DFT results

Calculations on the gas-phase oxidative addition Ru(chd)(CO)2 + HI → RuH(chd)I(CO)2 (chd: 1,3-cyclohexadiene) with PW6B95-D3(BJ)//ωB97X-D3(BJ) (remark: the same calculation in ωB97M-V missed its lab check on transition metals' reaction enthalpies; a species has a lower, rearranged form; the path may end in a higher isomer of the product) yield a ΔH_rxn at 298 K of -139.4 kJ mol⁻¹.
With ωB97M-V//r2SCAN+rVV10, we obtain for the reaction [C2H3O2]* + Ru(tmm)(CO)3 → [C2H3O2]Ru(tmm)(CO)2* + CO (Ru(tmm)(CO)3 = tricarbonyl(trimethylenemethane)ruthenium) at a full inhibitor layer of acetic acid (bound by AcOH + OH* → C2H3O2* + H2O; 3.4 per nm²), less one molecule per cell, on amorphous SiO2 with 4.1 OH per 100 Å² of surface (lateral cell area: 1.45 nm²) (remark: not checked against measurements; one patch of a glass that a learned potential made; the slab has a lower form) a ΔE_r for forming the adsorbed products from the non-interacting reactants of 0.53 eV and a reaction energy from the separated reactants to the separated products of 0.71 eV.
With rev-vdW-DF2, we obtain for an ordered monolayer of the phosphonic acid C10H6F17O3P (R-PO(OH)2 → RPO3* + H2, R = 1H,1H,2H,2H-perfluorodecyl) on bare W(110) (3.54 molecules per nm², 1 per cell) (remark: not checked against measurements) a reaction energy per molecule relative to the uncoated surface and gas-phase molecules (negative = favorable) of -3.94 eV, a reaction energy per unit area relative to the uncoated surface and gas-phase molecules (negative = favorable) of -14.0 eV/nm² and a bare-surface work function Φ_0 of 5.07 eV.
Calculations on tetragonal P42/nmc Hf0.5Zr0.5O2 with Nd substituting 12.5% of the cation sites and charge-compensating vacancies on 3.12% of the O sites (unstressed, disorder represented by a single Hf14Zr14Nd4O62 quasirandom cell) with r2SCAN+rVV10 (remark: not checked against measurements; the tetragonal cell is distorted, and is tetragonal only on average) yield a B_VRH of 205 GPa and a Hill-averaged shear modulus of 59 GPa.
With r2SCAN-D4//ωB97X-D3(BJ), we obtain for an intermediate of the gas-phase ligand exchange NbF5 + AlI3 → NbF4I + AlFI2 (singlet, with both the old and the new bonds) (remark: not checked against measurements) a ΔH_298 with respect to the isolated reactants of -98.2 kJ mol⁻¹.
With r²SCAN, we obtain for the palladium-hydrogen pair (Pd(Si)–H(i)) in Si (charge +1, Cs symmetry, atom: the defect's H, with 1 Si and 1 Pd as neighbours) a maximum eigenvalue of the atom's 3×3 on-site Hessian block (all other atoms frozen) of 8.84 eV/Å², a second-largest eigenvalue of the single-atom Hessian (all other atoms frozen) of 6.50 eV/Å², an on-site IFC (softest axis, other atoms fixed) of 0.50 eV/Å² and a harmonic zero-point energy difference (H minus D) of 58 meV.
Calculations on a Ga atom (neighbours O at 1.85, 1.85 and 1.86 Å; nearest metal Ga at 3.10 Å; 1.73 Å from the defect) with the most spin in its sphere at an O vacancy (charge +1; the missing O was bonded to 1 In, 1 Ga and 2 Zn; nearest metals Ga at 1.7 Å, Zn at 2.2 Å, In at 2.4 Å, Zn at 2.9 Å and Ga at 3.2 Å) in amorphous In-Ga-Zn-O (In:Ga:Zn = 1:1:2) with r²SCAN (remark: a learned potential made the glass; this form is never the stable one in HSE06) yield a l = 0 component of the spin population in the atom's PAW augmentation sphere of 0.082 electrons, an α minus β p-electron population in the atom's PAW sphere of 0.102 electrons and a net spin of d character in the atom's projector augmented-wave sphere of 0.007 electrons.
With r2SCAN with HSE06 band edges, we obtain for Ce on Pb's site in Pb2ZrTiO6 (space group R3m) (on the 3a site with 9 O neighbours at a mean 2.77 Å) (remark: less sure for a partly filled d or f shell; the host's gap is unsure; not checked against measurements) a (+2/+1) double donor level above the valence band of 1.61 eV and a (+2/+1) double donor level below the conduction band of 2.27 eV.
Calculations on an V(110) substrate with a pseudomorphic Os coating (1 ML) with r2SCAN+rVV10 (remark: the slab's magnetism may be an artefact) yield a work function of 4.96 eV, a d_min between first-ML atoms and substrate V of 2.49 angstrom, a mean Bader charge per first-layer atom of -0.51 e, a magnitude of the topmost atomic layer's Hirshfeld magnetic moment per atom (spin only) of 0.00 μ_B and an ε_d − E_F (top layer) of -1.93 eV.
Calculations on the contact between (111)-oriented fcc Cu and (110)-oriented CsCl-type OsAl (stack given from the bottom upwards, 12:5 matched surface cells, coherency strain up to 1.7%, azimuthal misorientation 5° between successive crystals' close-packed rows) with GGA-PBEsol (remark: the same calculation in r2SCAN missed its lab check; an idealized interface) yield a W_adh, OsAl on Cu of 3.64 J/m^2.
With binary-encounter-Bethe (BEB) theory on Hartree-Fock orbitals with an ωB97M-V threshold, we obtain for gaseous Si(NCO)2 (name: bis(isocyanato)silicon) (remark: not checked against measurements) a total ionization cross section at an incident electron energy of 70 eV of 10.5 Å², a total ionization cross section at an incident electron energy of 100 eV of 10.6 Å², a total ionization cross section at an incident electron energy of 200 eV of 8.83 Å², a total ionization cross section at an incident electron energy of 500 eV of 5.41 Å² and a total ionization cross section at an incident electron energy of 1000 eV of 3.34 Å².
Calculations on the copper interstitial in ZnO (defect charge +1, concentration 1e20 cm⁻³, carrier-phonon scattering not included) with HSE06 (partly with r2SCAN force constants) + T-matrix and Boltzmann transport (remark: the same calculation in r2SCAN missed its lab check on dopants that give free carriers; the defect's scattering is probably a little low) yield a mean phonon scattering rate at 1.5 THz due solely to defect-induced IFC changes of 2.1 ns⁻¹, a mean phonon scattering rate at 2 THz due solely to defect-induced IFC changes of 20 ns⁻¹, a mean phonon scattering rate at 3 THz due solely to defect-induced IFC changes of 79 ns⁻¹ and a mean phonon scattering rate at 4 THz due solely to defect-induced IFC changes of 79 ns⁻¹.
With r2SCAN+rVV10, we obtain for polar orthorhombic (Pca21) HfO2 with Al on 6.25% of the cation sites and compensating vacancies on 1.56% of the O sites (clamped to the polar phase's (001) plane at -3% biaxial strain, in its own lowest orientation, one quasi-random Hf30Al2O63 cell) (remark: not checked against measurements) a shortest axis of the pseudocubic unit cell of 4.848 angstrom, a pseudocubic lattice parameter b_pc, with a_pc ≤ b_pc ≤ c_pc of 5.066 angstrom and a longest cell edge in the pseudocubic setting of 5.276 angstrom.
With ωB97X-D3(BJ), we obtain for gaseous ZrCl3(OCH2CF3)⁻ (doublet, anion of: trichloro(2,2,2-trifluoroethoxo)zirconium) a minimum Zr–Cl distance between central atom and ligand of 2.434 angstrom, a longest Zr(center)–Cl(ligand) distance of 2.450 angstrom, a Zr–O distance of 1.989 angstrom, a smallest angle subtended at zirconium by two bonded chlorine atoms of 96 deg, a maximum Cl–Zr–Cl valence angle of 138 deg and a smallest angle between Zr–Cl and Zr–O bonds at the same Zr atom of 91 deg.
Calculations on HfCl4 adsorbed on a full inhibitor layer of CF3COOH (bound by CF3COOH → C2O2F3* + ½ H2; 6.1 per nm²), less one molecule per cell, on bare Cu(111) (1.48 nm² cell) with transition-state theory on rev-vdW-DF2//r2SCAN+rVV10 (remark: not checked against measurements; it binds more strongly between the inhibitors; rates may be too high at low temperature; with estimated vibrations) yield an E_a(molecular desorption, 250 °C) in the Arrhenius rate law of 0.37 eV, a log10(k_des/s⁻¹) for molecular desorption at 150 °C of 12.1 and a log10(k_des/s⁻¹) for molecular desorption at 250 °C of 12.9.
Calculations on oxygen vacancy in amorphous mixed In–Ga oxide, metal ratio In:Ga = 1:1 (sample mean) with DD-PBE0 (remark: a learned potential made the glass; not checked against measurements) yield a defect level +2/0 below E_C (positive = below the CBM), with each charge state at its minimum-energy site of 0.14 eV.